Relaxed structures from a DFT study of an O vacancy holding one H in amorphous In-Nb oxide (In:Nb = 5:1)

They can include metastable forms and reference structures, such as a clean host or a free molecule. Learned potentials proposed many of the starting structures, and made any amorphous part.

A periodic cell (In50Nb10O100), relaxed in r2SCAN:
160
Lattice="12.8415 0 0 0 12.8415 0 0 0 12.8415" pbc="T T T"
In 3.904 6.156 0.029
O 5.918 1.643 0.279
O 7.165 8.856 0.349
O 5.311 4.655 0.687
O 8.301 5.93 0.711
O 4.248 8.088 0.667
O 12.384 5.335 0.836
In 9.35 4.069 0.949
In 1.458 4.276 0.861
O 12.683 1.169 1.017
O 2.803 2.642 0.996
In 0.445 11.71 1.01
In 9.779 12.43 1.009
O 12.633 9.561 1.142
O 7.556 12.306 1.176
O 9.803 10.311 1.315
O 2.448 12.426 1.289
O 2.363 6.054 1.433
In 1.368 7.936 1.57
In 7.622 10.282 1.806
In 3.827 11.001 2.038
In 6.728 1.399 2.131
O 7.673 3.402 2.116
O 10.274 7.024 2.273
In 3.394 1.311 2.438
In 11.597 2.2 2.485
O 6.359 6.655 2.514
Nb 8.327 6.855 2.519
In 11.22 8.885 2.536
O 10.018 0.801 2.65
O 5.068 12.811 2.607
O 0.418 3.635 2.656
O 10.445 3.953 2.717
In 4.775 8.018 2.717
O 2.736 9.161 2.7
O 5.632 10.022 2.677
In 5.701 4.641 2.783
In 11.89 5.61 2.869
O 12.764 11.666 3.02
O 5 2.665 3.054
O 12.825 7.501 3.095
O 8.189 8.678 3.079
O 4.087 5.947 3.622
O 8.581 5.674 3.839
O 7.966 11.509 3.938
In 8.576 3.565 4.029
O 7.366 1.47 4.105
O 12.53 1.339 4.204
O 3.533 11.354 4.246
O 10.584 9.528 4.336
In 5.779 11.566 4.276
O 2.702 1.511 4.393
In 1.156 3.017 4.454
In 9.116 0.457 4.602
Nb 12.518 12.348 4.684
O 6.599 4.082 4.801
O 4.436 8.363 4.831
O 12.368 4.944 4.913
In 2.533 9.586 4.882
In 8.549 9.747 4.89
In 5.576 2.186 5.023
O 9.804 2.483 5.229
O 2.515 4.518 5.246
Nb 3.542 6.24 5.383
O 0.522 10.245 5.375
O 10.791 12.117 5.382
O 7.638 7.7 5.581
O 2.224 7.561 5.746
O 6.443 10.077 5.707
O 5.337 0.212 5.812
In 3.1 12.806 5.848
In 11.693 8.962 5.93
O 5.402 6.399 6.044
O 10.447 6.862 5.973
O 0.864 12.754 6.14
Nb 5.787 8.379 6.302
O 1.022 2.779 6.523
O 4.554 3.19 6.582
Nb 11.999 5.613 6.578
O 8.639 0.437 6.722
In 6.558 4.779 6.774
O 9.427 9.367 6.807
O 2.89 10.875 6.818
Nb 8.941 7.472 6.952
O 12.627 7.476 7.04
Nb 2.818 3.598 7.085
In 9.632 2.631 7.318
O 3.293 5.554 7.295
O 7.566 3.054 7.423
O 11.321 1.246 7.51
O 10.734 4.575 7.479
In 0.916 10.819 7.503
In 10.236 12.096 7.539
In 6.759 12.682 7.522
O 2.682 1.33 7.565
O 4.505 8.472 7.623
O 11.688 10.361 7.575
O 0.644 5.169 7.694
Nb 0.364 1.385 7.825
O 8.22 5.864 7.774
In 1.75 7.15 7.896
O 7.106 8.28 7.946
O 5.524 11.154 8.289
O 8.332 11.415 8.503
O 5.674 1.213 8.621
O 5.752 5.089 8.683
O 1.694 9.159 8.704
In 3.734 10.148 8.726
O 0.516 12.522 8.726
O 9.919 7.594 8.769
O 2.844 3.622 8.993
In 3.786 0.799 9.242
O 0.393 2.571 9.158
In 6.966 10.043 9.21
In 6.789 2.781 9.335
In 10.714 9.466 9.254
In 9.898 5.484 9.395
In 6.662 6.792 9.422
O 9.535 3.397 9.513
O 10.726 11.8 9.59
In 0.869 4.553 9.829
O 2.139 6.306 9.786
O 2.991 11.822 9.768
In 4.014 5.141 9.914
O 8.236 1.277 9.953
O 11.839 5.534 10.283
In 8.842 11.987 10.54
O 6.741 8.552 10.581
O 12.332 9.664 10.575
In 12.604 11.881 10.612
O 11.288 1.523 10.702
O 8.245 6.145 10.716
O 3.743 9.173 10.653
O 5.698 3.591 10.868
In 1.641 9.006 10.89
O 9.407 9.841 10.931
O 6.886 11.367 11.003
Nb 9.506 2.216 11.095
O 5.317 6.354 11.187
O 4.059 1.022 11.312
O 0.938 0.625 11.462
O 0.566 3.529 11.828
O 3.078 4.544 11.778
In 8.497 8.038 11.812
In 2.893 12.21 11.868
O 8.39 3.504 12
O 1.335 10.857 12.002
O 9.155 0.513 12.101
Nb 12.545 1.907 12.087
In 6.848 5.005 12.083
In 12.124 6.524 12.065
In 5.312 9.185 12.067
O 1.048 7.626 12.297
O 10.517 7.768 12.286
In 4.345 2.874 12.401
In 11.118 9.76 12.417
In 6.097 12.623 12.363
O 11.544 11.861 12.578
O 10.716 2.716 12.822
O 4.603 11.136 12.818

A periodic cell (HIn50Nb10O99, charge +1), relaxed in r2SCAN:
160
Lattice="12.8415 0 0 0 12.8415 0 0 0 12.8415" pbc="T T T"
O 10.734 2.485 0.035
In 3.879 6.102 0.05
O 4.585 11.051 0.031
O 6.082 1.712 0.227
O 7.142 8.782 0.42
O 8.225 5.959 0.503
O 5.311 4.63 0.662
O 4.193 8.021 0.706
In 1.662 4.083 0.831
O 11.428 5.299 0.77
In 9.559 4.213 0.901
O 2.942 2.494 0.962
In 9.742 12.541 0.976
O 12.839 1.202 1.117
In 0.445 11.686 1.07
O 9.825 7.819 1.214
O 12.508 9.582 1.207
O 7.541 12.359 1.178
O 2.139 6.018 1.281
O 9.766 10.486 1.354
O 2.441 12.488 1.407
In 1.256 8.003 1.515
In 7.616 10.339 1.767
In 3.71 10.917 1.995
In 6.781 1.496 2.117
O 7.768 3.534 2.096
Nb 8.333 7.043 2.202
In 3.449 1.261 2.512
O 6.449 6.659 2.506
In 11.039 8.927 2.517
O 5.121 12.825 2.532
In 11.644 2.076 2.57
O 0.49 3.683 2.592
O 5.588 10.037 2.638
O 10.057 0.736 2.711
In 5.82 4.65 2.72
In 4.85 8.031 2.694
O 2.607 9.138 2.721
O 10.515 3.779 2.77
In 11.934 5.388 2.852
O 12.525 7.357 2.867
O 5.045 2.718 3.073
O 8.119 8.75 3.076
O 12.75 11.729 3.079
O 9.157 5.903 3.357
O 4.087 6.051 3.453
O 7.93 11.534 3.923
In 8.708 3.711 3.99
O 7.39 1.516 4.084
O 3.514 11.348 4.219
In 5.767 11.597 4.179
O 12.604 1.389 4.305
O 10.55 9.499 4.362
O 2.767 1.539 4.452
In 1.201 3.037 4.475
In 9.119 0.481 4.612
O 6.763 4.222 4.745
O 4.44 8.412 4.79
In 8.486 9.768 4.845
Nb 12.555 12.344 4.766
O 12.379 4.823 4.934
In 2.481 9.614 4.884
In 5.671 2.258 5.023
O 2.536 4.641 5.127
Nb 3.555 6.36 5.221
O 9.764 2.5 5.253
O 0.434 10.311 5.423
O 10.854 12.139 5.495
O 2.2 7.611 5.646
O 7.619 7.784 5.581
O 5.313 0.238 5.739
O 6.333 10.184 5.778
In 3.142 12.731 5.824
O 5.381 6.433 5.944
O 10.436 6.937 6.006
In 11.659 8.92 5.955
O 0.957 12.81 6.171
Nb 5.785 8.421 6.277
O 4.648 3.326 6.525
O 8.61 0.223 6.649
O 1.334 2.742 6.572
Nb 12 5.592 6.572
In 6.569 4.827 6.744
O 9.338 9.527 6.757
O 2.787 10.794 6.832
Nb 2.937 3.875 7.027
O 12.687 7.415 6.972
Nb 8.92 7.537 6.996
O 3.287 5.74 7.217
In 9.697 2.597 7.359
O 7.62 3.087 7.376
In 9.921 11.559 7.43
In 6.693 12.599 7.367
O 10.695 4.66 7.495
O 4.506 8.473 7.614
In 0.816 10.754 7.587
H 11.178 1.612 7.655
O 0.65 5.094 7.653
O 8.197 5.923 7.683
O 11.658 10.104 7.727
O 2.82 0.921 7.859
Nb 0.981 1.306 7.928
In 1.729 7.115 7.929
O 7.06 8.329 7.967
O 5.226 11.297 8.421
O 5.707 1.197 8.491
O 8.026 11.343 8.492
O 5.718 5.157 8.636
O 0.285 12.518 8.639
O 9.903 7.641 8.717
O 1.583 9.068 8.778
In 3.567 9.981 8.757
O 2.882 3.656 8.875
O 0.572 2.448 9.25
In 6.809 2.745 9.248
In 6.678 10.044 9.276
In 4.189 0.187 9.362
In 9.905 5.499 9.409
In 6.626 6.825 9.446
O 10.468 11.768 9.44
O 9.547 3.417 9.553
In 10.789 9.317 9.579
In 0.852 4.487 9.814
O 2.151 6.18 9.781
O 8.238 1.298 9.913
O 2.762 11.613 9.904
In 4.043 5.084 9.959
O 11.855 5.439 10.266
In 8.639 11.985 10.486
In 12.207 12.18 10.515
O 8.249 6.15 10.638
O 6.737 8.547 10.649
O 11.337 1.451 10.703
O 3.716 9.017 10.667
O 12.426 10.043 10.712
O 5.72 3.555 10.793
In 1.598 9.129 11.032
O 6.675 11.425 10.975
Nb 9.516 2.189 11.081
O 9.329 9.985 11.099
O 5.305 6.306 11.21
O 4.186 0.793 11.391
O 0.881 0.47 11.55
O 10.69 7.933 11.458
O 3.101 4.421 11.802
In 8.562 8 11.899
O 9.116 0.478 12.02
O 0.506 3.524 11.96
O 8.507 3.504 12.04
In 6.875 4.937 12.039
In 2.779 12.172 11.976
In 12.01 6.473 12.062
In 5.272 9.126 12.118
Nb 12.533 1.86 12.205
O 0.874 7.623 12.284
In 4.444 2.783 12.36
In 11.039 9.839 12.505
In 5.993 12.595 12.495
O 1.707 10.526 12.609
O 11.553 11.969 12.647

A periodic cell (HIn50Nb10O99, charge +1), relaxed in HSE06:
160
Lattice="12.8415 0 0 0 12.8415 0 0 0 12.8415" pbc="T T T"
O 4.571 11.015 0.019
In 3.924 6.055 0.094
O 6.071 1.676 0.235
O 7.143 8.788 0.418
O 8.228 5.923 0.546
O 5.356 4.597 0.673
O 4.213 7.976 0.739
In 1.682 4.058 0.816
O 11.435 5.304 0.763
In 9.574 4.209 0.912
O 2.975 2.492 0.956
In 9.737 12.524 0.972
O 12.828 1.24 1.115
In 0.446 11.677 1.081
O 2.135 5.996 1.233
O 12.507 9.596 1.217
O 7.55 12.336 1.17
O 9.821 7.785 1.27
O 9.769 10.469 1.333
O 2.439 12.472 1.395
In 1.27 7.99 1.507
In 7.632 10.319 1.782
In 3.705 10.902 1.988
In 6.784 1.501 2.11
O 7.789 3.502 2.142
Nb 8.339 7.013 2.217
In 3.468 1.243 2.484
O 6.456 6.625 2.513
In 11.058 8.903 2.508
O 5.11 12.798 2.486
In 11.656 2.066 2.6
O 0.535 3.684 2.612
O 5.58 10.031 2.62
O 10.061 0.735 2.697
In 5.846 4.625 2.733
In 4.905 8.024 2.706
O 2.578 9.159 2.699
O 10.546 3.779 2.766
In 11.992 5.368 2.825
O 12.543 7.339 2.821
O 5.056 2.71 3.083
O 8.086 8.709 3.083
O 12.752 11.791 3.09
O 9.128 5.885 3.392
O 4.088 6.059 3.447
O 7.924 11.467 3.856
In 8.737 3.766 4.002
O 7.321 1.394 4.072
In 5.782 11.604 4.139
O 3.517 11.327 4.206
O 12.619 1.414 4.328
O 10.552 9.471 4.344
O 2.78 1.492 4.411
In 1.271 3.001 4.466
In 9.104 0.474 4.575
O 6.777 4.19 4.784
O 4.46 8.418 4.779
In 8.49 9.749 4.831
Nb 12.579 12.361 4.781
O 12.315 4.886 4.936
In 2.477 9.614 4.86
In 5.684 2.247 5.023
O 2.565 4.635 5.108
Nb 3.558 6.38 5.196
O 9.673 2.494 5.272
O 0.429 10.364 5.423
O 10.892 12.172 5.491
O 2.205 7.62 5.566
O 7.607 7.817 5.619
O 5.282 0.218 5.712
O 6.306 10.207 5.788
In 3.152 12.697 5.798
O 5.369 6.452 5.935
In 11.637 8.961 5.963
O 10.395 6.981 6.061
O 0.985 0.021 6.178
Nb 5.772 8.444 6.282
O 8.516 0.024 6.509
O 4.668 3.33 6.522
O 1.427 2.732 6.569
Nb 11.95 5.636 6.554
O 9.335 9.552 6.743
In 6.541 4.849 6.774
O 2.77 10.788 6.828
O 12.693 7.438 6.907
Nb 2.973 3.904 7.007
Nb 8.887 7.577 7.039
O 3.236 5.773 7.177
In 6.65 12.458 7.297
In 9.674 2.699 7.377
In 9.905 11.578 7.42
O 7.622 3.161 7.466
O 10.653 4.702 7.491
O 0.573 5.118 7.64
O 4.486 8.477 7.58
In 0.817 10.751 7.594
O 8.167 5.972 7.707
O 11.659 10.122 7.724
H 10.898 1.504 7.751
O 2.893 0.882 7.906
Nb 1.097 1.282 7.926
In 1.687 7.098 7.928
O 7.036 8.363 7.991
O 5.228 11.221 8.434
O 5.769 1.09 8.475
O 8.037 11.354 8.524
O 5.635 5.265 8.623
O 0.321 12.531 8.629
O 9.879 7.696 8.745
O 2.901 3.673 8.832
O 1.573 9.052 8.771
In 3.557 9.943 8.763
O 0.581 2.454 9.174
In 6.797 2.647 9.27
In 6.715 10.065 9.334
In 4.263 0.115 9.395
In 9.899 5.551 9.433
O 10.476 11.775 9.426
In 6.607 6.846 9.469
O 9.625 3.484 9.642
In 10.765 9.379 9.581
In 0.788 4.481 9.758
O 2.108 6.136 9.76
O 8.306 1.34 9.923
O 2.8 11.584 9.915
In 4.016 5.099 9.973
O 11.848 5.492 10.273
In 8.653 12.044 10.485
In 12.21 12.21 10.5
O 11.363 1.459 10.712
O 8.242 6.196 10.661
O 6.701 8.561 10.676
O 3.684 8.981 10.674
O 12.413 10.068 10.697
O 5.751 3.548 10.77
In 1.58 9.141 11.034
O 6.683 11.515 10.951
Nb 9.553 2.232 11.098
O 9.32 10.019 11.094
O 5.309 6.287 11.239
O 4.19 0.774 11.394
O 0.878 0.484 11.545
O 10.671 7.969 11.507
O 3.154 4.401 11.813
O 0.533 3.506 11.945
In 8.552 8.052 11.898
O 9.163 0.502 12.028
In 6.896 4.934 12.036
In 2.764 12.179 11.97
O 8.503 3.491 12.076
In 11.994 6.501 12.075
In 5.229 9.083 12.135
Nb 12.541 1.869 12.207
In 4.473 2.768 12.342
O 0.841 7.658 12.291
In 11.058 9.869 12.5
In 5.981 12.554 12.543
O 1.682 10.549 12.582
O 11.571 11.977 12.658
O 10.758 2.534 12.838

A periodic cell (In50Nb10O100), relaxed in HSE06:
160
Lattice="12.8415 0 0 0 12.8415 0 0 0 12.8415" pbc="T T T"
In 3.953 6.105 0.058
O 5.845 1.566 0.3
O 7.162 8.881 0.318
O 5.354 4.621 0.696
O 4.274 8.04 0.685
O 12.391 5.322 0.832
O 8.305 5.878 0.752
In 1.452 4.262 0.88
O 12.683 1.227 1.02
O 2.833 2.668 1.008
In 9.334 4.017 0.964
In 0.458 11.709 1.012
In 9.779 12.43 1.009
O 12.626 9.584 1.16
O 7.564 12.289 1.199
O 9.797 10.318 1.309
O 2.461 12.421 1.281
O 2.356 6.046 1.38
In 1.385 7.929 1.55
In 7.635 10.256 1.807
In 3.822 10.993 2.042
In 6.706 1.394 2.138
O 7.68 3.354 2.135
O 10.269 7.011 2.291
In 3.414 1.307 2.418
In 11.612 2.188 2.528
O 6.369 6.633 2.533
Nb 8.335 6.812 2.519
In 11.229 8.857 2.529
O 5.06 12.795 2.615
O 10.043 0.776 2.659
O 0.429 3.642 2.692
O 10.451 3.921 2.708
In 4.801 8.015 2.726
O 2.736 9.157 2.686
O 5.632 10.017 2.661
In 5.699 4.63 2.801
In 11.89 5.595 2.855
O 12.831 7.479 3.031
O 12.811 11.716 3.03
O 5.012 2.659 3.078
O 8.18 8.639 3.061
O 4.085 5.932 3.619
O 8.582 5.641 3.826
In 8.569 3.544 4.04
O 7.959 11.478 3.952
O 7.361 1.438 4.1
O 12.542 1.346 4.232
O 10.579 9.506 4.314
O 3.539 11.323 4.253
In 5.778 11.546 4.268
O 2.709 1.47 4.364
In 1.208 2.985 4.452
In 9.111 0.435 4.599
Nb 12.533 12.356 4.689
O 6.615 4.059 4.844
O 4.43 8.333 4.823
O 12.308 5.009 4.915
In 2.525 9.574 4.877
In 8.537 9.705 4.863
In 5.593 2.171 5.033
O 2.546 4.493 5.224
O 9.768 2.469 5.253
Nb 3.541 6.239 5.368
O 0.515 10.266 5.381
O 10.814 12.125 5.376
O 7.626 7.682 5.605
O 2.228 7.554 5.731
O 6.415 10.036 5.675
O 5.336 0.195 5.798
In 3.103 12.789 5.838
In 11.657 9.02 5.94
O 5.383 6.387 6.038
O 10.385 6.872 6.012
O 0.867 12.767 6.139
Nb 5.779 8.362 6.301
O 1.057 2.789 6.522
O 4.566 3.171 6.588
Nb 11.945 5.659 6.563
O 8.621 0.393 6.7
In 6.547 4.78 6.813
O 9.415 9.372 6.772
O 2.869 10.876 6.821
Nb 8.911 7.5 6.987
O 12.6 7.51 6.984
Nb 2.843 3.6 7.071
O 3.251 5.553 7.249
In 9.657 2.676 7.332
O 11.335 1.271 7.505
O 7.601 3.099 7.503
O 10.704 4.609 7.478
In 0.908 10.832 7.511
In 10.233 12.126 7.538
In 6.756 12.635 7.498
O 2.693 1.315 7.557
O 4.499 8.482 7.594
O 11.674 10.388 7.585
O 0.566 5.222 7.692
Nb 0.376 1.394 7.814
O 8.2 5.897 7.818
In 1.708 7.15 7.871
O 7.085 8.299 7.951
O 5.524 11.122 8.27
O 8.338 11.405 8.509
O 5.695 1.16 8.618
O 5.688 5.179 8.674
O 1.674 9.156 8.699
In 3.727 10.131 8.717
O 0.52 12.543 8.723
O 9.908 7.641 8.782
O 2.835 3.655 8.95
O 0.401 2.58 9.126
In 3.793 0.772 9.219
In 6.964 10.06 9.224
In 10.713 9.506 9.27
In 6.806 2.696 9.366
In 9.896 5.514 9.409
In 6.665 6.805 9.441
O 9.61 3.423 9.558
O 10.721 11.831 9.581
O 2.116 6.291 9.75
In 0.829 4.571 9.789
O 3.02 11.803 9.767
O 8.31 1.29 9.935
In 3.99 5.174 9.911
O 11.827 5.561 10.303
In 8.849 12.023 10.533
O 6.727 8.571 10.579
O 3.723 9.156 10.648
O 12.325 9.721 10.578
In 12.581 11.928 10.617
O 11.314 1.521 10.718
O 8.253 6.181 10.737
O 5.75 3.575 10.857
In 1.623 9.043 10.888
O 9.42 9.874 10.941
O 6.901 11.422 10.975
Nb 9.55 2.235 11.096
O 5.338 6.344 11.21
O 3.978 1.064 11.269
O 0.916 0.637 11.478
O 0.592 3.533 11.82
O 3.137 4.537 11.759
In 8.503 8.091 11.793
In 2.898 12.223 11.857
O 8.398 3.485 12.003
O 1.344 10.88 12.002
O 9.175 0.528 12.109
Nb 12.556 1.934 12.098
In 6.869 4.993 12.072
In 12.107 6.531 12.089
In 5.279 9.139 12.068
O 0.998 7.677 12.29
O 10.514 7.797 12.294
In 4.352 2.861 12.369
In 11.133 9.78 12.429
In 6.124 12.549 12.428
O 11.558 11.871 12.604
O 10.728 2.751 12.778
O 4.594 11.109 12.811

A periodic cell (In50Nb10O100), relaxed in r2SCAN:
160
Lattice="12.8415 0 0 0 12.8415 0 0 0 12.8415" pbc="T T T"
In 3.885 6.136 0.021
O 4.613 11.097 0.029
O 10.736 2.482 0.062
O 6.036 1.718 0.22
O 7.159 8.803 0.418
O 8.203 5.982 0.49
O 5.295 4.655 0.66
O 4.206 8.048 0.701
In 1.677 4.123 0.835
O 11.407 5.325 0.771
In 9.547 4.237 0.883
O 2.943 2.525 0.963
In 9.747 12.553 0.968
O 0.014 1.204 1.12
In 0.474 11.714 1.058
O 9.804 7.828 1.209
O 12.518 9.607 1.2
O 7.534 12.385 1.155
O 2.171 6.052 1.3
O 9.759 10.498 1.331
O 2.472 12.505 1.382
In 1.266 8.029 1.514
In 7.592 10.371 1.769
In 3.743 10.963 2.018
In 6.768 1.486 2.099
O 7.76 3.539 2.051
Nb 8.291 7.075 2.193
In 3.445 1.285 2.514
In 11.623 2.109 2.518
O 6.407 6.689 2.494
In 11.033 8.935 2.492
O 0.473 3.713 2.57
O 5.12 12.839 2.578
O 10.083 0.721 2.713
In 5.786 4.669 2.723
In 4.771 8.025 2.732
O 2.637 9.136 2.74
O 5.578 10.035 2.661
O 10.498 3.808 2.764
In 11.924 5.411 2.848
O 12.525 7.375 2.839
O 5.058 2.716 3.074
O 8.104 8.781 3.074
O 0.015 11.721 3.092
O 9.107 5.923 3.337
O 4.092 6.01 3.541
O 7.441 1.562 4.049
In 8.687 3.715 3.958
O 7.923 11.565 3.951
In 5.748 11.593 4.23
O 12.556 1.413 4.271
O 10.537 9.472 4.342
O 3.51 11.377 4.255
O 2.699 1.561 4.418
In 1.159 3.079 4.469
In 9.133 0.497 4.626
O 6.766 4.244 4.731
Nb 12.536 12.393 4.741
O 4.435 8.416 4.835
In 8.489 9.785 4.85
O 12.413 4.874 4.917
In 2.5 9.616 4.928
In 5.72 2.252 5.013
O 9.769 2.533 5.236
O 2.616 4.5 5.183
Nb 3.549 6.243 5.335
O 0.463 10.264 5.433
O 10.813 12.083 5.429
O 7.612 7.784 5.581
O 2.233 7.549 5.727
O 5.359 0.254 5.752
O 6.357 10.175 5.789
In 3.107 12.817 5.859
O 5.377 6.42 6.02
O 10.417 6.946 5.986
In 11.66 8.964 5.952
O 0.904 12.777 6.156
Nb 5.782 8.423 6.286
O 4.73 3.268 6.543
O 1.188 2.804 6.558
Nb 11.972 5.628 6.561
O 8.656 0.349 6.713
In 6.574 4.824 6.748
O 9.363 9.544 6.757
O 2.814 10.826 6.843
O 12.663 7.45 6.96
Nb 8.922 7.558 6.993
Nb 2.96 3.564 7.077
In 9.662 2.623 7.316
O 3.263 5.548 7.264
O 11.475 1.506 7.425
O 7.593 3.086 7.378
O 10.659 4.656 7.447
In 9.966 11.632 7.429
In 6.701 12.666 7.428
O 2.832 1.247 7.593
In 0.844 10.795 7.584
O 0.538 5.17 7.727
O 8.209 5.933 7.685
O 4.543 8.49 7.662
O 11.67 10.161 7.728
Nb 0.417 1.43 7.833
In 1.728 7.09 7.909
O 7.093 8.348 7.972
O 5.242 11.354 8.432
O 5.691 1.228 8.55
O 8.056 11.369 8.477
O 5.769 5.139 8.666
O 9.935 7.635 8.705
O 0.433 12.537 8.694
O 1.611 9.07 8.767
In 3.593 10.038 8.757
O 2.919 3.616 8.942
In 3.945 0.408 9.195
O 0.518 2.529 9.263
In 6.784 2.782 9.261
In 6.677 10.074 9.254
In 9.905 5.474 9.384
In 6.648 6.843 9.44
O 10.508 11.835 9.44
O 9.616 3.353 9.474
In 10.812 9.32 9.552
In 0.855 4.513 9.832
O 2.14 6.215 9.789
O 8.21 1.318 9.936
In 4.029 5.135 9.902
O 2.77 11.673 9.858
O 11.826 5.424 10.296
In 8.677 11.987 10.474
In 12.273 12.182 10.504
O 8.269 6.155 10.627
O 6.757 8.567 10.639
O 11.351 1.459 10.719
O 3.734 9.079 10.678
O 12.439 10.041 10.696
O 5.729 3.581 10.823
In 1.61 9.119 11.007
O 6.749 11.37 11.012
Nb 9.529 2.188 11.066
O 9.366 9.996 11.062
O 5.298 6.333 11.184
O 4.163 0.848 11.303
O 10.703 7.954 11.464
O 0.911 0.5 11.568
O 3.088 4.464 11.786
In 8.576 8.02 11.89
In 2.829 12.173 11.934
O 9.125 0.489 12.013
O 8.546 3.548 11.977
O 0.5 3.551 11.992
In 6.863 4.959 12.037
In 12.006 6.487 12.064
In 5.298 9.161 12.12
Nb 12.553 1.871 12.206
In 4.41 2.801 12.324
O 0.881 7.631 12.285
In 6.005 12.64 12.398
In 11.061 9.864 12.485
O 1.706 10.556 12.561
O 11.574 11.984 12.635

A periodic cell (HIn50Nb10O99, charge -1), relaxed in r2SCAN:
160
Lattice="12.8415 0 0 0 12.8415 0 0 0 12.8415" pbc="T T T"
In 3.887 6.122 0.069
O 5.915 1.688 0.25
O 7.098 8.859 0.366
O 5.313 4.646 0.679
O 4.18 8.066 0.681
In 1.423 4.248 0.835
O 8.304 5.985 0.769
O 2.777 2.595 0.897
O 12.307 5.292 0.854
O 12.638 1.197 0.999
In 9.379 4.157 1.024
In 0.381 11.699 1.033
In 9.757 12.402 1.04
O 7.527 12.321 1.118
O 12.576 9.552 1.181
O 9.78 10.281 1.315
O 2.377 12.441 1.281
O 2.283 6.04 1.396
In 1.315 7.939 1.569
In 7.614 10.263 1.817
In 3.735 10.976 1.993
In 6.742 1.441 2.088
O 7.697 3.434 2.175
O 10.283 7.019 2.332
In 3.388 1.322 2.38
In 11.644 2.207 2.535
O 6.379 6.671 2.527
O 5.032 12.81 2.473
O 10.025 0.825 2.636
Nb 8.338 6.895 2.618
In 11.168 8.913 2.601
O 5.569 10.022 2.613
O 0.476 3.662 2.682
In 4.787 8.036 2.693
O 2.672 9.166 2.686
O 10.465 3.939 2.797
In 5.757 4.657 2.762
In 11.909 5.611 2.904
O 4.996 2.699 2.975
O 12.644 11.732 3.016
O 12.805 7.514 3.129
O 8.204 8.692 3.175
O 4.074 6.057 3.51
O 7.888 11.448 3.656
O 8.571 5.679 3.928
O 7.289 1.416 4.088
In 8.577 3.562 4.105
In 5.763 11.592 4.133
O 12.685 1.396 4.199
O 3.501 11.352 4.182
O 2.865 1.557 4.39
O 10.531 9.647 4.383
In 9.089 0.416 4.497
In 1.27 3.035 4.473
Nb 12.592 12.388 4.721
O 6.57 4.07 4.798
O 4.443 8.423 4.815
O 12.342 4.899 4.942
In 2.489 9.604 4.856
In 5.477 2.197 4.957
In 8.541 10.039 5.053
O 2.626 4.609 5.152
O 9.676 2.355 5.315
Nb 3.566 6.348 5.283
O 0.49 10.314 5.334
O 10.911 12.317 5.438
O 7.606 7.813 5.609
O 5.295 0.187 5.698
O 2.205 7.612 5.689
O 6.345 10.205 5.755
In 3.148 12.74 5.803
O 5.408 6.432 5.967
O 10.371 6.851 5.973
In 11.651 9.051 5.963
O 1.029 12.754 6.134
O 8.423 12.167 6.155
Nb 5.797 8.427 6.283
O 1.375 2.812 6.547
O 4.657 3.252 6.615
Nb 11.909 5.616 6.568
In 6.529 4.779 6.779
O 2.882 10.764 6.798
O 9.443 9.381 6.898
H 12.204 1.501 6.995
Nb 8.911 7.516 6.975
O 12.582 7.481 6.951
Nb 2.952 3.816 7.083
O 3.261 5.716 7.248
In 6.691 12.442 7.283
In 9.701 2.552 7.479
O 7.623 3.122 7.465
O 10.663 4.568 7.506
In 0.904 10.836 7.504
O 4.534 8.409 7.637
O 11.712 10.398 7.588
In 10.072 12.52 7.626
O 2.849 1.036 7.679
O 0.57 5.195 7.67
O 8.133 5.942 7.809
Nb 0.869 1.35 7.94
In 1.662 7.148 7.857
O 7.094 8.411 7.969
O 5.807 1.123 8.41
O 5.333 11.238 8.45
O 5.634 5.213 8.638
O 8.194 11.564 8.617
O 1.609 9.112 8.699
In 3.637 9.97 8.737
O 0.397 12.527 8.729
O 9.898 7.618 8.778
O 2.81 3.692 8.945
In 4.148 0.277 9.194
O 0.376 2.581 9.152
In 10.607 9.582 9.191
In 6.756 2.713 9.296
In 6.898 10.121 9.304
In 9.845 5.537 9.417
In 6.61 6.851 9.398
O 10.63 11.824 9.603
O 9.495 3.485 9.664
In 0.795 4.566 9.787
O 2.078 6.296 9.763
O 2.833 11.656 9.781
In 3.976 5.189 9.952
O 8.124 1.349 10.154
O 11.796 5.562 10.28
O 6.657 8.571 10.599
O 12.25 9.683 10.557
In 12.504 11.887 10.624
In 8.765 12.049 10.628
O 11.245 1.563 10.707
O 8.18 6.188 10.727
O 3.655 9.047 10.667
O 5.669 3.603 10.795
In 1.54 9.008 10.898
O 9.331 9.856 10.936
O 6.813 11.377 11.077
Nb 9.459 2.288 11.194
O 5.289 6.366 11.228
O 4.168 0.853 11.263
O 0.89 0.618 11.45
O 0.538 3.549 11.802
O 3.072 4.524 11.779
In 8.44 8.056 11.838
In 2.775 12.225 11.854
O 1.261 10.832 12.042
Nb 12.5 1.933 12.068
O 8.341 3.541 12.139
In 6.836 5.027 12.082
In 12.052 6.496 12.091
In 5.231 9.154 12.083
O 9.225 0.546 12.162
In 4.343 2.841 12.321
O 0.946 7.633 12.308
O 10.457 7.757 12.304
In 11.084 9.734 12.415
In 5.965 12.606 12.436
O 11.502 11.838 12.595
O 10.716 2.8 12.833
O 4.48 11.087 12.793
